Calculated properties

Formula & System & Theory & Remark & Result \\
\hline
Si(100)-(2×1), with one H on each dimer atom & band of the bend of CH bonded to two C and Hf (the 5th highest in wavenumber of 6 such; 2 modes per cell) at the reacting site after the step Si-H* + HfCp(NMe2)3 → Si-Hf(C5H5)(NMe2)2* + HNMe2, 1.2 nm² cell & rev-vdW-DF2 & the product may have lower forms & intensity-weighted average harmonic wavenumber 876 cm^-1 \\
low-cristobalite SiO2(101) (single-silanol coverage: 4.9 nm⁻²) & band of the bend of CH bonded to two C (mixed with the skeletal bend at C bonded to two C and Si; the 6th highest in wavenumber of 7 such; one mode per cell) at the reacting site after the step O-H* + SiPh(OMe)3 → O-SiPh(OMe)2* + MeOH, computational cell 1.6 nm² in area & DFT-PBEsol & such values missed their lab check in r2SCAN+rVV10; the product may have lower forms & vibrational frequency in the harmonic approximation 730 cm^-1 \\